Computed values

## OH-terminated α-cristobalite SiO₂(101) with 4.9 single Si-OH groups per nm², band of the O-H stretch of weakly hydrogen-bonded OH bonded to Si (one mode per cell) at the reacting site before the step O-H* + GaMe3 → O-GaMe2* + CH4, slab model with a cell area of 1.6 nm²
DFT-PBEsol results
remark: not checked against measurements; rough, from few k-points
infrared band strength per cell, summed over the two in-plane axes: 540 km/mol

## bare silicon (001) surface with a 2×1 reconstruction, band of the Si-H stretch of SiH2 bonded to C and Ge (2 modes per cell) at the reacting site after the step SiH3CH3(g) → SiH2CH3* + H* (at the two atoms of one dimer (bare Si and bare Ge)), slab model with a cell area of 2.4 nm²
r²SCAN+rVV10 results
remark: not checked against measurements; this method's intensities are noisy on Si and Ge, and weak ones by twofold or more; the product may have lower forms
surface-normal component of the infrared intensity per cell: 28 km/mol